Computed values

Q: What does r2SCAN give for CuAg3Zn12 in P4/mmm?
A: The mean Bader basin volume (Cu) is 13.4 Å³, the mean Bader basin volume (Ag) is 17.6 Å³ and the mean Bader basin volume (Zn) is 13.6 Å³.

Q: What does r2SCAN give for ZnPtTeO6 in P-31c?
A: The mean Bader basin volume (Zn) is 9.3 Å³, the mean Bader basin volume (Pt) is 12.3 Å³, the mean Bader basin volume (Te) is 8.7 Å³ and the mean Bader basin volume (O) is 11.9 Å³.

Q: What does r2SCAN give for CsAgAlF6 in Pnma?
A: The mean Bader basin volume (Cs) is 35.1 Å³, the mean Bader basin volume (Ag) is 14.6 Å³, the mean Bader basin volume (Al) is 3.0 Å³ and the mean Bader basin volume (F) is 14.1 Å³.

Task: estimate the r2SCAN+rVV10 result for Fr2LiH3 in Cmcm.
Answer: mean Bader basin volume (Fr) 44.2 Å³, mean Bader basin volume (Li) 4.0 Å³ and mean Bader basin volume (H) 18.0 Å³

Task: estimate the r2SCAN+U result for CaCd2NpO6 in R3.
Answer: mean Bader basin volume (Ca) 11.6 Å³, mean Bader basin volume (Cd) 15.4 Å³, mean Bader basin volume (Np) 14.0 Å³ and mean Bader basin volume (O) 14.2 Å³

Q: What does r2SCAN give for CaAu12In6 in R-3?
A: The mean Bader basin volume (Ca) is 13.3 Å³, the mean Bader basin volume (Au) is 22.6 Å³ and the mean Bader basin volume (In) is 17.4 Å³.

Task: estimate the r2SCAN result for MgGa4Al in C2/m.
Answer: mean Bader basin volume (Mg) 6.7 Å³, mean Bader basin volume (Ga) 21.8 Å³ and mean Bader basin volume (Al) 14.7 Å³

Task: estimate the r2SCAN+rVV10 result for C6H4CuN4O2 in P212121.
Answer: mean Bader basin volume (Cu) 10.1 Å³, mean Bader basin volume (C) 9.5 Å³, mean Bader basin volume (O) 14.9 Å³, mean Bader basin volume (N) 13.5 Å³ and mean Bader basin volume (H) 6.2 Å³

Task: estimate the r2SCAN+rVV10 result for Rb3LiSc2Cl9 in P-3m1.
Answer: mean Bader basin volume (Rb) 27.6 Å³, mean Bader basin volume (Li) 3.6 Å³, mean Bader basin volume (Sc) 10.4 Å³ and mean Bader basin volume (Cl) 30.7 Å³

Q: What does r2SCAN give for La2CoRu in P21/m?
A: The mean Bader basin volume (La) is 25.4 Å³, the mean Bader basin volume (Co) is 21.4 Å³ and the mean Bader basin volume (Ru) is 27.1 Å³.

Task: estimate the r2SCAN result for La12Ni5Bi in Immm.
Answer: mean Bader basin volume (La) 29.8 Å³, mean Bader basin volume (Ni) 24.4 Å³ and mean Bader basin volume (Bi) 48.0 Å³

Q: What does r2SCAN give for HfZr4Co5 in P4/mmm?
A: The mean Bader basin volume (Hf) is 14.3 Å³, the mean Bader basin volume (Zr) is 14.4 Å³ and the mean Bader basin volume (Co) is 18.4 Å³.

Task: estimate the r2SCAN+U result for Ba2CaNi3F12 in R-3m.
Answer: mean Bader basin volume (Ba) 25.2 Å³, mean Bader basin volume (Ca) 12.4 Å³, mean Bader basin volume (Ni) 8.8 Å³ and mean Bader basin volume (F) 13.6 Å³

Task: estimate the r2SCAN+U result for NiCr3O6 in R3.
Answer: mean Bader basin volume (Ni) 8.6 Å³, mean Bader basin volume (Cr) 7.4 Å³ and mean Bader basin volume (O) 10.9 Å³

Task: estimate the r2SCAN result for In5S7 in C2/m.
Answer: mean Bader basin volume (In) 16.9 Å³ and mean Bader basin volume (S) 27.1 Å³

Q: What does r2SCAN give for Ni6PdPt3 in P21/m?
A: The mean Bader basin volume (Ni) is 10.3 Å³, the mean Bader basin volume (Pd) is 14.7 Å³ and the mean Bader basin volume (Pt) is 16.8 Å³.

Q: What does r2SCAN+U give for MnHf4(PO4)6 in R-3?
A: The mean Bader basin volume (Mn) is 12.3 Å³, the mean Bader basin volume (Hf) is 10.0 Å³, the mean Bader basin volume (P) is 2.8 Å³ and the mean Bader basin volume (O) is 16.7 Å³.

Task: estimate the r2SCAN result for Yb2Ru3RhSi4 in P-4m2.
Answer: mean Bader basin volume (Yb) 15.1 Å³, mean Bader basin volume (Ru) 19.5 Å³, mean Bader basin volume (Rh) 19.5 Å³ and mean Bader basin volume (Si) 14.1 Å³

Task: estimate the r2SCAN result for Ir3Zn in I4/mmm.
Answer: mean Bader basin volume (Ir) 15.5 Å³ and mean Bader basin volume (Zn) 9.3 Å³

Task: estimate the r2SCAN+rVV10 result for C2H5LiS in P21/c.
Answer: mean Bader basin volume (Li) 3.5 Å³, mean Bader basin volume (C) 13.3 Å³, mean Bader basin volume (H) 7.6 Å³ and mean Bader basin volume (S) 25.6 Å³

Task: estimate the r2SCAN result for Tl2GeTe3O12 in R-3m.
Answer: mean Bader basin volume (Tl) 29.6 Å³, mean Bader basin volume (Ge) 5.9 Å³, mean Bader basin volume (Te) 8.4 Å³ and mean Bader basin volume (O) 13.3 Å³

Q: What does r2SCAN+rVV10 give for Sr3Pb3SnS8 in R-3m?
A: The mean Bader basin volume (Sr) is 19.0 Å³, the mean Bader basin volume (Pb) is 25.5 Å³, the mean Bader basin volume (Sn) is 15.1 Å³ and the mean Bader basin volume (S) is 32.5 Å³.

Q: What does r2SCAN give for Nd3S4 in I-43d?
A: The mean Bader basin volume (Nd) is 18.8 Å³ and the mean Bader basin volume (S) is 25.5 Å³.

Task: estimate the r2SCAN+rVV10 result for CaH2Cl6 in C2/c.
Answer: mean Bader basin volume (Ca) 13.5 Å³, mean Bader basin volume (H) 3.8 Å³ and mean Bader basin volume (Cl) 32.3 Å³

Task: estimate the r2SCAN result for Zr2CrPt in P4/mmm.
Answer: mean Bader basin volume (Zr) 14.6 Å³, mean Bader basin volume (Cr) 17.9 Å³ and mean Bader basin volume (Pt) 24.1 Å³

Q: What does r2SCAN give for Ba2Au7In in P-4m2?
A: The mean Bader basin volume (Ba) is 26.1 Å³, the mean Bader basin volume (Au) is 24.8 Å³ and the mean Bader basin volume (In) is 21.6 Å³.

Q: What does r2SCAN give for YScMg2Pd4 in R-3m?
A: The mean Bader basin volume (Y) is 14.4 Å³, the mean Bader basin volume (Sc) is 10.6 Å³, the mean Bader basin volume (Mg) is 6.1 Å³ and the mean Bader basin volume (Pd) is 26.6 Å³.

Q: What does r2SCAN give for Y6Co2Ge in Immm?
A: The mean Bader basin volume (Y) is 21.2 Å³, the mean Bader basin volume (Co) is 27.7 Å³ and the mean Bader basin volume (Ge) is 39.1 Å³.

Q: What does r2SCAN give for La2Fe14B in P42/mnm?
A: The mean Bader basin volume (La) is 21.1 Å³, the mean Bader basin volume (Fe) is 13.3 Å³ and the mean Bader basin volume (B) is 10.6 Å³.

Task: estimate the r2SCAN result for Zr2Pd3Au4 in C2/m.
Answer: mean Bader basin volume (Zr) 12.7 Å³, mean Bader basin volume (Pd) 17.1 Å³ and mean Bader basin volume (Au) 19.4 Å³

Q: What does r2SCAN give for TiNiPtGa in I-4m2?
A: The mean Bader basin volume (Ti) is 9.3 Å³, the mean Bader basin volume (Ni) is 12.8 Å³, the mean Bader basin volume (Pt) is 20.7 Å³ and the mean Bader basin volume (Ga) is 12.7 Å³.

Task: estimate the r2SCAN+rVV10 result for TlHfS2Cl in P21/m.
Answer: mean Bader basin volume (Tl) 29.1 Å³, mean Bader basin volume (Hf) 12.1 Å³, mean Bader basin volume (S) 27.3 Å³ and mean Bader basin volume (Cl) 30.5 Å³